Simulation summary

TASK gives oxygen-vacancy–nitrogen complex near the amorphous SiO$_{2}$/amorphous InGaZnO$_{4}$ interface (model no. 2) (0.5 Å from interface 1 on the amorphous InGaZnO$_{4}$ side) (remark: one site in one model; the glass itself may hold the carrier; the same calculation in HSE06 missed its lab check) a (0/-1) charge transition level above the VBM of amorphous InGaZnO$_{4}$ of 0.94 eV.